Computed values

With PBEsol, we obtain for the band of the Ge-H stretch of GeH2 bonded to two Si (the higher in wavenumber of 2 such; one mode per cell) at the reacting site before the step H* + H* → H2(g) (with both atoms from the first of two neighbouring top atoms that aren't dimerised (SiH-H and GeH-H); each site atom also has an outer H) on H-passivated Si(001)-2×1 (2.4 nm² surface cell) (remark: not checked against measurements) an infrared intensity per cell for polarization perpendicular to the surface of 9.3 km/mol. Calculations on a Cd atom occupying an In lattice site in indium phosphide (q = -1, n_def = 1 × 10²⁰ cm⁻³, no scattering by free carriers) with PBEsol (partly with r2SCAN force constants) + T-matrix and Boltzmann transport (remark: the same calculation in r2SCAN missed its lab check on dopants that give free carriers; the defect's scattering is probably a little low) yield a κ_lat at 300 K with boundary scattering (L = 20 nm) of 4.19 W/mK, a κ_lat at 300 K with boundary scattering (L = 100 nm) of 10.2 W/mK and a κ_lat at 300 K with boundary scattering (L = 1000 nm) of 23.2 W/mK. With ωB97X-D3(BJ), we obtain for the transition state for the oxidative addition reaction CuCl + HCl → CuHCl2 in the gas phase (on the triplet potential energy surface) a length of the breaking Cl–H bond of 1.47 angstrom, a MBO(Cl–H) for the breaking bond of 0.56, a d(Cu–Cl) of the forming bond of 2.48 angstrom, a Mayer's bond order for the nascent copper-chlorine bond of 0.49, a d(Cu–H) of the forming bond of 1.80 angstrom and a Mayer's bond order for the nascent copper-hydrogen bond of 0.45. Calculations on the reaction [C2H5S]* + Mo(CO)6 → [C2H5S]Mo(CO)5* + CO at a full inhibitor layer of ethanethiol (bound by EtSH → C2H5S* + ½ H2; 5.9 per nm²) on Mo (110), bare (A = 1.54 nm², P = 10 Pa) with transition-state theory on r2SCAN+rVV10 (remark: not checked against measurements; from a constrained structure, not a true saddle; with estimated vibrations) yield an Arrhenius Ea of the reaction from the adsorbed state at 250 °C of 4.20 eV, a log₁₀ of the Arrhenius prefactor for the surface reaction starting from the adsorbed state, in s⁻¹, at 250 °C of 9.0, a log10 of the first-order rate constant for reaction of the adsorbed species, in s⁻¹, at 250 °C of -31.5 and a log10 γ (γ = reaction probability per collision) at 250 °C of -44.6. Calculations on the gas-phase dissociative electron attachment e⁻ + GeH3(iPr) → GeH3⁻ + iPr with CCSD(T)//ωB97X-D3(BJ) (remark: not checked against measurements) yield a thermochemical onset at 0 K of 1.47 eV. Calculations on Cr on B's site in zinc-blende BP (space group F-43m) with HSE06 (remark: this method missed its lab check on levels) yield a ZPL energy for electron capture by the +1 charge state of 1.20 eV. With harmonic transition-state theory on rev-vdW-DF2, we obtain for the reaction Al(CH3)2F* → Al(CH3)F* + CH3* on Al-terminated RuAl(100) (remark: this method missed its lab check on barriers; the saddle has no imaginary mode on a rigid slab) a log10(k1/s⁻¹), forward step, T = 200 °C of 5.2, a log10(k1/s⁻¹), forward step, T = 300 °C of 6.5, a log10(k1/s⁻¹), forward step, T = 400 °C of 7.4, a log10 of the reverse rate constant in s⁻¹ at 300 °C, per site at unit coverages of 9.3 and a log10 of the reactive sticking coefficient at 300 °C of 0.0. With B2GP-PLYP-D3(BJ)//ωB97X-D3(BJ), we obtain for the gas-phase dissociative electron attachment e⁻ + W(NtBu)(NMe2) → W(NMe2)⁻ + NtBu (remark: not checked against measurements; a ground state's spin is unsure) a thermochemical onset at 0 K of 5.29 eV. With transition-state theory on rev-vdW-DF2//r2SCAN+rVV10, we obtain for the reaction O-H* + SiMe3(OEt) → O-SiMe3* + EtOH (first ligand exchange) on alpha-cristobalite SiO2 (101) surface, single silanol coverage 4.9 /nm² (1.63 nm² supercell) (remark: r2SCAN+rVV10 missed its lab check on barriers) a lg(k/s⁻¹), adsorbed state → TS, at 100 °C of -6.1, a lg(k/s⁻¹), adsorbed state → TS, at 200 °C of -2.4, a lg(k/s⁻¹), adsorbed state → TS, at 300 °C of -0.1 and a lg(k/s⁻¹), adsorbed state → TS, at 400 °C of 1.6. Calculations on one Ag atom on free-standing monolayer 1H-MoS2 with O in place of one S of the upper face with r2SCAN+rVV10 (remark: not checked against measurements) yield a penetration barrier from above, relative to the landing site of 6.15 eV and an activation energy for passing through the sheet from below, starting from the landing site of 6.07 eV. Calculations on RuCpEt(CO)2 adsorbed on amorphous Al2O3 with 7.2 OH per nm² (coverage 0.90 per nm², intact) with r2SCAN+rVV10 (remark: not checked against measurements; one small patch, and a learned potential made the glass; the surface is metastable, as it has a lower form) yield an electronic adsorption energy ΔE_ads, exothermic negative of -1.01 eV. Calculations on an O monovacancy paired with a Mg monovacancy in magnesium oxide (charge 0, atom: Mg with 5 O at 1.96 to 2.06 Å, 2.3 Å from the defect) with r2SCAN ΔSCF (remark: such values missed their lab check, which had only other elements; the frozen core may make Mg's shifts 10 to 20% too large) yield a Mg 2p core-electron binding energy shift (ΔCEBE) relative to the pristine lattice of 0.47 eV, a Mg 2p initial-state CLS vs. defect-free bulk of 0.51 eV and a final-state contribution to the Mg 2p core-level shift relative to the perfect crystal of -0.04 eV. Calculations on the initial uptake of tetrakis(dimethylamido)titanium with no inhibitor on pair of bare Co(0001) and, as its reference, amorphous SiO2 with 4.1 OH/nm² (precursor gas at 10 Pa) with transition-state theory on rev-vdW-DF2//r2SCAN+rVV10 (no better than guessing on published processes) (remark: this method missed its lab check on sticking probabilities; first steps on ideal surfaces, not a film's selectivity; one patch of a glass that a learned potential made; the slab has a lower form; this approach missed its lab check on selectivity; uptake on Co(0001) may be too high; uptake on SiO2 may be too high) yield a log10 of the ratio of the uptake rate on Co(0001) to that on SiO2 at 150 °C of 0.0, a log10 of the ratio of the uptake rate on Co(0001) to that on SiO2 at 250 °C of 0.4 and a log10 of the ratio of the uptake rate on Co(0001) to that on SiO2 at 350 °C of 1.8. Calculations on the gas-phase dissociative ionization e⁻ + LaH(vinyl)2 → LaH(vinyl)⁺ + C2H3 + 2 e⁻ with CCSD(T)//ωB97X-D3(BJ) (remark: not checked against measurements) yield a thermochemical onset at 0 K of 8.56 eV. Calculations on an O vacancy with one H inside, in amorphous InGaO (cation ratio In:Ga = 2:1) (q = 0, H–Ga = 1.60 and 2.05 Å, nearest O at 2.52 Å from H) with r²SCAN (remark: a learned potential made the glass) yield a net Bader charge of H of -0.47 e. Calculations on electron-impact ion-pair formation from gas-phase MoOCl3 giving MoOCl2⁺ and Cl⁻ with B2GP-PLYP-D3(BJ)//ωB97X-D3(BJ) (remark: not checked against measurements) yield a thermochemical onset at 0 K of 8.95 eV. With HSE06-D3(BJ) on r2SCAN+rVV10 geometries, we obtain for the AbC BaC structure of the antiparallel (AP) bilayer with HfSe2 above ZrSe2 (atomic planes listed from the bottom, A/B/C for anions, layers strained to share one in-plane unit cell) (remark: not checked against measurements; sensitive to the layer spacing, which this method didn't relax) a total energy relative to the AbC AcB stacking of 3.45 meV per unit cell. Calculations on the gas-phase reaction Al(CH3)F2 → AlF + CH3F with r2SCAN+rVV10//PBE0-D3(BJ) (remark: the same calculation in ωB97M-V missed its lab check on main-group barriers) yield an activation enthalpy ΔH‡ at 298 K, one step of 420.5 kJ mol⁻¹. With rev-vdW-DF2, we obtain for O atom transfer from adsorbed CH3N(CH3)CH2CH(CH2)O to the Al-terminated θ-CuAl2(001) surface, leaving CH3N(CH3)CH2CHCH2* (remark: not checked against measurements; the surface itself rearranges) a ΔE_rxn (species adsorbed separately) of -1.13 eV. Calculations on the gas-phase reaction SiH3(NEtMe) → SiH3(NHMe) + C2H4 with transition-state theory on r2SCAN-D4//PBE0-D3(BJ) (remark: not checked against measurements) yield a log10 of the HPL rate constant k∞ in s⁻¹ at 200 °C of -17.5, a log10 of the HPL rate constant k∞ in s⁻¹ at 300 °C of -12.1 and a log10 of the HPL rate constant k∞ in s⁻¹ at 400 °C of -8.3. With transition-state theory on r2SCAN+rVV10, we obtain for the reaction [CH3S]* + HfCp(NMe2)3 → NMe2* + [CH3S]Hf(C5H5)(NMe2)2 (HfCp(NMe2)3 = (cyclopentadienyl)tris(dimethylamido)hafnium) at a full inhibitor layer of methanethiol (bound by MeSH → CH3S* + ½ H2; 8.1 per nm²) on W (110), bare (A = 1.48 nm², P = 10 Pa) (remark: not checked against measurements; from a constrained structure, not a true saddle; with estimated vibrations) a log₁₀ of the Arrhenius prefactor for the surface reaction starting from the adsorbed state, in s⁻¹, at 250 °C of 8.2 and a log10 of the first-order rate constant for reaction of the adsorbed species, in s⁻¹, at 250 °C of -47.1. With DD-r2SCAN, we obtain for a Hg atom occupying a Si lattice site in zinc-blende Si0.5Ge0.5 (alloy with ordered site occupancy, spin-only moment 3 μ_B at charge state +1, 2 μ_B at charge state 0) (remark: the spin is unsure; such barriers missed their lab check, and real ones can be far lower) a classical barrier to hole trapping by the defect in charge state 0, from configuration-coordinate curves of 0.00 eV and a Marcus-theory energy barrier to hole capture, initial charge 0 of 0.00 eV. With PBE0-D3(BJ), we obtain for gaseous Mg(nacnac)2 (nacnac: N,N'-dimethyl-2,4-pentanediiminato) a Mg-L bond length (L bound through N) of 2.027 angstrom, an IAO partial charge of the central Mg atom of 1.59 e and a central-atom Mg charge from Bader charge analysis of 1.71 e. Calculations on the NO(ads) layer on C49-TiSi2(021) (Si-term., a < c < b) (supercell area of 1.36 nm²) with rev-vdW-DF2 (remark: the surface itself rearranges; at best metastable in rev-vdW-DF2) yield a work function for an areal density of 0.7 adsorbates per nm² of 4.86 eV, a mean Bader charge per adsorbate at 0.7 per nm² of -2.10 e, a work function for an areal density of 7.4 adsorbates per nm² of 5.84 eV, a mean Bader charge per adsorbate at 7.4 per nm² of -1.68 e, a work function for an areal density of 8.8 adsorbates per nm² of 6.07 eV and a mean Bader charge per adsorbate at 8.8 per nm² of -1.73 e. With ωB97M-V//r2SCAN+rVV10, we obtain for a full inhibitor layer of benzotriazole (bound by benzotriazole + OH* → C6H4N3* + H2O) on amorphous HfO2 with 6.7×10¹⁴ OH/cm² (4.2 molecules per nm² in a 1.19 nm² surface cell) (remark: r2SCAN+rVV10 missed its lab check on layers' densities and losses; one patch of a glass that a learned potential made) a mean per-molecule reaction energy (ΔE) of -0.47 eV and a re-adsorption reaction energy of the least strongly bound molecule of -0.27 eV. With ωB97M-V//PBE0-D3(BJ), we obtain for gaseous W(OH)5 a spin multiplicity of the ground state of 2. With harmonic transition-state theory on rev-vdW-DF2, we obtain for the reaction Al(C2H5)2Cl* → Al(C2H5)2* + Cl* on Al/Rh-terminated RhAl(110) (remark: this method missed its lab check on barriers) a log10(k1/s⁻¹), forward step, T = 200 °C of 11.4, a log10(k1/s⁻¹), forward step, T = 300 °C of 11.9, a log10(k1/s⁻¹), forward step, T = 400 °C of 12.2, a log10 of the reverse rate constant in s⁻¹ at 300 °C, per site at unit coverages of 12.0 and a log10 of the reactive sticking coefficient at 300 °C of 0.0. Calculations on Ge migration by the interstitial mechanism in CoSi2 (space group Fm-3m) with r²SCAN yield a magnetic moment of Ge at the transition state of 0.0 μ_B, a relaxation volume at the saddle point of 19.2 Å^3, a closest Ge-Co contact in the saddle-point configuration of 2.30 angstrom and a closest Ge-Si contact in the saddle-point configuration of 2.67 angstrom. With CCSD(T)//PBE0-D3(BJ), we obtain for the gas-phase reaction AsH2(NHtBu) → AsH2(NH2) + Me2C=CH2 (remark: not checked against measurements) a ΔH‡_298K for a single step of 279.8 kJ mol⁻¹. Calculations on a gain peak (mostly the O-H stretch of OH bonded to two Zr) in the infrared difference spectrum (after less before, reacting groups only, field normal to the surface, 20 cm-1 line width) of the step O-H* + MoO2Cl2 → O-MoO2Cl* + HCl on hydroxylated m-ZrO2(-111) surface at a bridging OH coverage of 4.5 nm⁻² (1.3 nm² surface cell) with r2SCAN+rVV10 (remark: such values missed their lab check in r2SCAN+rVV10; the product may have lower forms) yield a band position (harmonic approximation) of 3832 cm^-1. Calculations on a substitutional Be dopant in ruthenium (space group No. 194) with PBEsol + defect scattering theory yield an isotropic average of the dilute-limit defect resistivity per at.% of 6.85 μΩ cm per at.%. With r²SCAN, we obtain for a freestanding 0.47-nm-diameter nanowire oriented along the [110] direction of scandium trialuminide (space group No. 221) (6-atom Al4Sc2 repeat unit) (remark: not checked against measurements) a formation energy per atom relative to the bulk compound at 0 K (chemical potential of excess atoms taken from scandium metal) of 1.437 eV per atom and a surface energy per nominal area at 0 K (excess atoms referenced to Sc metal) of 1.60 J/m^2.